As measured, Al0.5In0.5N (alloy, wurtzite, P63mc) has an optical gap of 2.56 eV (film, sputtered on sapphire, degenerate n-type 10^20-10^21 cm-3, Burstein-Moss shifted).
Task: estimate the G₀W₀@r2SCAN result for InAlN2 (P3m1, trigonal).
Answer: bandgap calculated with G0W0 2.35 eV

Task: estimate the r²SCAN result for Zn2Ga2O5 (R3m, rhombohedral).
Answer: net magnetization 0.00 μ_B/atom

Task: estimate the r²SCAN result for YCoSi (001) (P4/nmm, tetragonal).
Answer: E_vac − E_F 2.55 eV

Q: What does r²SCAN give for the neutral point defect Vac_S in Ni2GaS3 (Cc, monoclinic) (μ_S at the S-rich limit)?
A: The E_f is 2.48 eV.